DFT results

- Ba2Sc2O5 in Pbam, #55: r2SCAN with independent particles and HSE06's gap, at long wavelengths independent-particle birefringence Δn in the long-wavelength limit 0.019, n(0) (IPA) 1.97
- Li2MgGeTe4 in I-42m, #121: r2SCAN with independent particles and HSE06's gap, at long wavelengths independent-particle birefringence Δn in the long-wavelength limit 0.057, n(0) (IPA) 2.49
- MgGeP2 in I-42d, #122: r2SCAN with independent particles and HSE06's gap, at long wavelengths independent-particle birefringence Δn in the long-wavelength limit 0.048, n(0) (IPA) 2.87
- Au2(SeO3)2(SeO4) in Cmc21, #36: r2SCAN with independent particles and HSE06's gap, at long wavelengths independent-particle birefringence Δn in the long-wavelength limit 0.216, n(0) (IPA) 2.02